* pyrite-type nickel disulphide (Pa-3, No. 205): HSE06+D3 (remark: D3 may have made this false; in its own antiferromagnetic order) net magnetization 0.00 μ_B/atom